DFT results

compound; space group; case; theory; remark; result
amorphous SiO₂ slab bearing 4.1 OH per square nanometer of surface; -; "band of the wag of CH2 bonded to C and Si (mixed with the rock of CH3 bonded to C; one mode per cell) at the reacting site before the step O-H* + O-Si(nPr)Cl2* → (O)2Si(nPr)Cl* + HCl (earlier: Si(nPr)Cl3 binds at O-H and loses Cl as HCl), 1.5 nm² per periodic cell"; r2SCAN+rVV10; one small patch, and a learned potential made the glass; share of the assigned vibration in the band 61 %
amorphous ternary oxide containing indium and gallium in a mole ratio of 2 to 1; -; "O atom (bonded to 2 In and 1 Ga; 3.26 Å from the defect) at an O vacancy (charge 0; the missing O was bonded to 2 In and 2 Ga; nearest metals Ga at 1.6 Å, Ga at 1.7 Å, In at 2.6 Å, In at 2.8 Å and Ga at 3.4 Å)"; r²SCAN; "such values missed their lab check; a learned potential made the glass; includes a lasting rearrangement of the glass"; "electric quadrupole coupling constant C_Q of the O-17 nucleus 5.96 MHz; EFG tensor asymmetry 0.55"
bilayer MoSSe with the S–S interface (Se–Mo–S/S–Mo–Se) and AbA BcB stacking; -; ε_biaxial = +2%, registry given bottom first, anions in caps; HSE06 on r2SCAN+rVV10 geometries; not checked against measurements; "E_VB(K) − E_(VB−1)(K) 67 meV; change in average atomic-site electrostatic potential from the bottom layer to the top layer -63.8 mV"
orthorhombic MgO₂Zn; #26; Sn_Zn defect, alloy with ordered site occupancies; r²SCAN; -; "distance between Sn and its nearest neighbor O in the 0 charge state 2.18 angstrom; displacement of Sn from the lattice site in charge state 0 0.06 angstrom"
an extra K atom in amorphous Ti38B25N37; -; relaxed from the largest voids, mean over sites; RPBE on r2SCAN geometries; "not checked against measurements; a learned potential made the glass"; heat of solution relative to bulk K 2.35 eV
antipolar orthorhombic (Pbca) HfO2 with Mg on 3.12% of the cation sites and Mo on 3.12% of the cation sites; -; stress-free, one quasi-random Hf30MgMoO64 cell; DFT-LDA; not checked against measurements; ΔE vs. Pca2_1 -19.0 meV per formula unit
polar o-phase (Pca21) HfO₂(001) with NiSi₂(110) top and bottom contacts shorted together; -; 8 cation planes thick, fluorite-type NiSi2 strained to fit the film, abrupt single-domain model, polarization counted from cubic fluorite, polarized from bottom to top, with one O moved from the film's outermost layer into the electrode at the top interface, one per 79 Å², neutral cell, planes counted from the interface that the polarization points away from; r2SCAN+rVV10; not checked against measurements; "Bader charge averaged over the cations in cation plane 7 2.65 e; Bader charge averaged over the cations in cation plane 8 2.39 e"
initially clean Cu(111) with 4.6 O atoms added per nm²; -; recoil ejection of Cu from the surface, Cu kicked along the outward surface normal, bonded to the surface by 9 Cu-Cu and 1 Cu-O bonds, 1.10 Å beneath the topmost atom, 0.66 nm² supercell, T = 0 K; r2SCAN molecular dynamics; "this method missed its lab check on differences between elements' cohesive energies; it probably has to squeeze past another atom"; "recoil energy threshold 6.79 eV; threshold recoil energy divided by the unrelaxed removal energy 1.31"
an extra Co atom in amorphous silicon oxycarbide with 9% C and no H; -; charge +1, mean over cells' lowest sites; r²SCAN; "this method missed its lab check; the glass is a bond-switching model"; nearest-neighbor distance of Co 2.01 angstrom
a shorted capacitor of polar (Pca21) Hf0.5Zr0.5O2 (001) between W(110) electrodes; -; 8 cation planes thick, ordered alloy, bcc W strained to fit the film, abrupt single-domain model, polarization counted from cubic fluorite, polarized from bottom to top, with one added O atom between cation planes 3 and 4 from the bottom, one per 79 Å², neutral cell, planes counted from the interface that the polarization points away from; r2SCAN+rVV10; not checked against measurements; "defect-induced band shift in cation layer 7 with respect to the Fermi level 0.00 eV; defect-induced band shift in cation layer 8 with respect to the Fermi level 0.00 eV"
amorphous Ga-Zn oxide (Ga:Zn = 1:2); -; "Ga atom (bonded to 4 O; 3.92 Å from the defect) at an O vacancy holding one H (charge +1; as H on metal; the missing O was bonded to 1 Ga and 3 Zn; nearest metals Ga at 1.8 Å, Zn at 2.3 Å, Zn at 2.4 Å, Zn at 2.5 Å and Zn at 3.6 Å)"; LAK on r2SCAN geometries; "such values missed their lab check; a learned potential made the glass"; ⁷¹Ga QCC (C_Q) -9.7 MHz
isolated Ag atom on a single WS₂ layer; -; -; transition-state theory on HSE06//r2SCAN+rVV10 with r2SCAN+rVV10's prefactor; "the same calculation in r2SCAN+rVV10 missed its lab check on barriers; only a scale, as the barrier is under 3 kT"; "hopping rate per path in the easiest direction at 25 °C 1.8e+11 s⁻¹; hopping rate per path in the easiest direction at 100 °C 2.4e+11 s⁻¹; hopping rate per path in the easiest direction at 250 °C 3.4e+11 s⁻¹; hopping rate per path in the easiest direction at 400 °C 4.2e+11 s⁻¹"
rhombohedral perovskite lanthanum aluminate; -; Ga hopping between interstitial positions, path: the lowest for long-range travel, charge +1; HSE; "rough, as the host's stress is far from linear; a rival form or path lies close; not checked against measurements"; "lowest principal value of the migration dipole tensor, P_saddle − ⟨P_ground⟩ with the ground state averaged over its orientations (positive when it dilates the lattice) -3.5 eV; second-largest eigenvalue of the migration dipole tensor P_sad − ⟨P_gs⟩, ground state averaged over its orientations, positive sign for dilation -0.7 eV; ΔP_max, largest principal elastic dipole of the transition state after subtracting the orientation-averaged ground-state dipole (positive for dilatation of the crystal) 22.3 eV"
bilayer of ZrSSe (S-Zr-Se from the bottom) on ZrSSe (Se-Zr-S from the bottom) in AcB CbA stacking; -; site order: bottom to top, uppercase = anion; rev-vdW-DF2; not checked against measurements; "interlayer shear phonon frequency with the layers treated as rigid 10.3 cm^-1; rigid-layer compressional mode frequency 33.6 cm^-1"
MoF₅ on Mo(110) with 10.7 preadsorbed Si atoms per nm²; -; slab cell with a surface area of 1.12 nm²; RPBE//rev-vdW-DF2; "the same calculation in rev-vdW-DF2 missed its lab check on clean surfaces; a ligand has nearly left the adsorbed molecule"; E_ads (negative if bound) -1.67 eV
rupture of the silicon–oxygen bond of the low-k organosilicate model compound Si(CH₃)(OH)₂-OSiH₃ by HF in an aqueous medium; -; 2 additional explicit water molecules, 1 M etchant, associative mechanism; PBE0-D3(BJ)/SMD//B3LYP-D4; "this method missed its lab check; in ωB97M-V/SMD it lies below a neighboring minimum, so is no barrier from that side"; free energy at 25 °C of the third activated complex (cleavage of the Si-O bond) with the separated reactants taken as zero 50.3 kJ/mol
aqueous reaction S(O)2(OH)(OOH) + H16O2Si10 (SMILES O[Si]1(O)[SiH]2[SiH2][SiH]3[SiH2][SiH]([SiH2]2)[SiH2][SiH]1[SiH2]3) → H2SO4 + H16O3Si10 (SMILES O[Si]1(O)O[SiH]2[SiH2][SiH]3[SiH2][SiH]([SiH2]2)[SiH2][SiH]1[SiH2]3); -; in pure water, 1 M undissociated molecules, continuum solvation only; r2SCAN-D4/SMD//B3LYP-D4; checked against only a few measurements; Δ_rG(25 °C) -522.3 kJ/mol
bixbyite yttrium oxide; -; Hf_Y-Zr_Y associate, charge +1, spin 1/2, on the Y site with 6 O at a mean 2.28 Å and the Y site with 6 O at a mean 2.28 Å, about C1 symmetry, nucleus: O with 1 Zr at 2.26 Å and 3 Y at 2.28 to 2.36 Å, 2.26 Å from the atom with the most spin; HSE; -; "isotropic part of the ¹⁷O hyperfine tensor -13.0 MHz; ¹⁷O anisotropic hfi parameter (A∥ − a)/2 -1.47 MHz; ¹⁷O quadrupolar coupling constant C_Q -1.63 MHz; asymmetry parameter of the electric-field-gradient (EFG) tensor 0.36; spin density integrated over the atom's Voronoi cell 0.014 electrons; s-projected spin magnetization within the atom's PAW sphere 0.001 electrons"
fully F-covered Si(111) (one terminal F per top Si); -; "Cl atom (in BCl2; bonded to B; one of 2 alike) of reacted BCl3 (split into BCl2F (with F from the slab, with no bond to the surface) and Cl (on Si)), at a coverage of 0.87/nm²"; PBEsol ΔSCF on r2SCAN+rVV10 geometries; "not checked against measurements; an idealized termination; other products may be lower"; Cl 2p3/2 BE shift (reference: Cl attached to B in BCl₃ vapor) -0.82 eV
amorphous ternary oxide containing indium and gallium in a mole ratio of 3 to 1; -; "In atom (with a share of the trapped electrons; neighbours O at 2.10, 2.16, 2.17, 2.23 and 2.36 Å; nearest metal In at 3.21 Å; 2.29 Å from the defect) at an O vacancy (charge 0; the missing O was bonded to 4 In; nearest metals In at 1.7 Å, In at 2.3 Å, In at 2.6 Å, In at 2.7 Å and Ga at 2.9 Å)"; LAK on r2SCAN geometries; "such values missed their lab check, which had only other elements; a learned potential made the glass; it may ionize in a larger cell"; "¹¹⁵In nuclear quadrupole coupling constant (C_Q) -219 MHz; EFG tensor asymmetry 0.72"
H_i defect in amorphous In-Ga-Sn-Zn oxide (In:Ga:Sn:Zn = 2:1:1:2); -; one H–Sn bond (1.76 Å) and one H–Zn bond (1.92 Å), first O neighbour of H at 2.33 Å, defect in the -1 charge state; r²SCAN; "a learned potential made the glass; this method's wavenumbers just missed their lab check"; "highest hydrogen mode frequency, harmonic 1788 cm^-1; net charge on H by Bader partitioning -0.44 e"
amorphous HfO2 on amorphous SiO2; -; "O atom (bonded to 2 Si at 1.67 to 1.68 Å and 1 Hf at 2.38 Å; 2.6 Å from the defect's centre; 1.5 Å into the amorphous SiO2 from the interface) at interstitial H (charge -1; 1.8 Å into the amorphous SiO2 from the interface) in a stack"; HSE; one small model of the interface; ground-state IAO charge of O -0.88 e
an extra Mo atom in amorphous ZrSiO4; -; charge +2, mean over cells; r²SCAN; a learned potential made the glass; "Bader charge on the molybdenum (Mo) atom at the migration transition state 1.49 e; transition-state total magnetic moment for migration 3 Bohr magnetons; distance between Mo and the closest neighboring atom in the activated state of migration 2.01 angstrom; strain energy of the glass at the transition state of migration 3.12 eV"
bare (101̄0) face of beta-Si₃N₄; -; Cl atom (bonded to Si, and to Si of the surface) of intact adsorbed SiMe3Cl, at a coverage of 0.76/nm²; r2SCAN ΔSCF on r2SCAN+rVV10 geometries; "not checked against measurements; at best metastable, as a reacted form is lower"; "core-level shift (CLS) of Cl 2p3/2 with respect to Cl bound to Si in the free chlorotrimethylsilane molecule 1.63 eV; initial-state part of the Cl 2p3/2 shift (relative to Cl bonded to Si in gaseous SiMe3Cl) 3.12 eV; final-state (screening) part of the Cl 2p3/2 shift (relative to Cl bonded to Si in gaseous SiMe3Cl) -1.49 eV"
am-Ga₂O₃; -; "O atom (bonded to 3 Ga; 2.88 Å from the defect) (the lower in coupling of 2 such) at an O vacancy holding one H (charge -1; as H on metal; the missing O was bonded to 3 Ga; nearest metals Ga at 1.6 Å, Ga at 1.9 Å, Ga at 2.1 Å, Ga at 3.2 Å and Ga at 3.4 Å)"; HSE06 on r2SCAN geometries; "such values missed their lab check; a learned potential made the glass; metals trap two of the electrons"; electric quadrupole coupling constant C_Q of the O-17 nucleus 5.70 MHz
trigonal tantalum hemicarbide; #164; Au_C defect, rich limits from the elemental reference phases or the onset of spontaneous vacancy formation, neglecting secondary compound phases; PBEsol on r2SCAN geometries; not checked against measurements; "defect formation energy of dissolved Au, Ta-rich chemical potentials, bulk Au reference 5.94 eV; defect formation energy of dissolved Au, C-rich chemical potentials, bulk Au reference 7.94 eV"
diffusion of the pair of substitutional In and a vacancy on Ni sites along the Σ5 (310)[001] symmetric tilt grain boundary in CsCl-type NiAl; -; -; r²SCAN; "not checked against measurements; a lower path may exist"; "ΔE_m ([001]) 2.18 eV; lowest activation energy for migration along the boundary minus that in the bulk -0.56 eV; migration barrier in the easiest direction minus the bulk's, plus the segregation energy -3.23 eV"
SiH₃Cl(ads) → SiH₂Cl(ads) + H(ads) on TiSi₂(111) (C54 phase, Si termination, I precoverage 5.9 nm⁻²); -; slab cell with a surface area of 1.36 nm²; RPBE//rev-vdW-DF2; "the layer has a lower arrangement that the search missed; the saddle has no imaginary mode on a rigid slab; the surface itself rearranges; the layer rearranges into a higher form than its reference, and a lower one may exist; any barrier to entering the layer is left out"; energy of the activated complex relative to the reactant in the gas phase 1.30 eV
α-gallium nitride; -; Ca_Ga-Cd_Ga associate, total spin moment of 1 μB in the -1 charge state and 0 μB in the -2 charge state, with a metastable structure in the -2 charge state; DD-r2SCAN; "the pair isn't bound at some charges; such values missed their lab check"; "relaxation energy in charge state -1, from the equilibrium geometry of charge state -2 0.54 eV; Huang–Rhys factor for lattice relaxation after the charge-state change -2 → -1, evaluated in charge state -1 16; effective vibrational energy ħΩ of the charge -1 state along the -1/-2 configuration coordinate 28 meV; relaxation energy in charge state -2, from the equilibrium geometry of charge state -1 0.60 eV; Huang–Rhys factor for lattice relaxation after the charge-state change -1 → -2, evaluated in charge state -2 17; effective vibrational energy ħΩ of the charge -2 state along the -1/-2 configuration coordinate 30 meV"
splitting of SiF₃-OSi(OH)₃ (SiO₂ model cluster) at the Si–O bond by H₂O₂ (its O–O bond remaining unbroken) under aqueous conditions; -; 3 additional explicit water molecules, 1 M etchant, associative mechanism; LC-ωPBE-D3(BJ)/SMD//B3LYP-D4; "this method missed its lab check; the change with temperature is unreliable"; log10 of the Eyring rate constant per bond (s⁻¹) at 80 °C and 1 M etchant 2.2
Pt on Ta's site in amorphous TaC; -; mean over sites; RPBE on r2SCAN geometries; "not checked against measurements; a learned potential made the glass; other atoms move most in some hops; some hops don't start from their lowest state; only 2 sites gave a value; sites were chosen for an easy hop of the host's atom"; E_a(vacancy hop) − E_a(Ta self-hop), from barrier difference minus vacancy binding -1.11 eV
perovskite SrTiO₃:Ca,Hf (4 Ca_Sr + 4 Hf_Ti per 8 f.u.); -; one SQS supercell relaxed to zero stress, P1 symmetry; r2SCAN+rVV10; not checked against measurements; "mean bond distance around Sr 2.654 angstrom; length of the shortest bond to any strontium atom 2.435 angstrom; effective number of nearest neighbors around Sr 8.8; maximum Sr displacement from the ideal position 0.19 angstrom; mean bond distance around Ca 2.519 angstrom; length of the shortest bond to any calcium atom 2.314 angstrom"